optB86b-vdW on r2SCAN geometries gives Sb impurity in WC (space group P-6m2) (rich limits set by the pure elements or spontaneous vacancies, ignoring other compounds) (remark: the same calculation in r2SCAN missed its lab check) an equilibrium activation energy of diffusion by W vacancies, from its most stable site (W-rich) of 9.92 eV, an equilibrium activation energy of diffusion by C vacancies, from its most stable site (W-rich) of 7.74 eV, an equilibrium activation energy of diffusion by W vacancies, from its most stable site (C-rich) of 9.42 eV and an equilibrium activation energy of diffusion by C vacancies, from its most stable site (C-rich) of 9.21 eV.